Calculated properties

## Si(111), with one H on each top Si atom, etch step (*Si)GeBr3 + Br(g) → *Si• + GeBr4(g) (Br• breaking the last Ge-Si back bond, from the Ge side), 1.15 nm² cell
rev-vdW-DF2//r2SCAN+rVV10 results
remark: r2SCAN+rVV10 missed its lab check on barriers; a barrierless path may exist; semilocal DFT tends to lower or remove radicals' barriers; the saddle covers only a later part of the step; the saddle covers only part of the step
reverse activation energy from the adsorbed products: 0.51 eV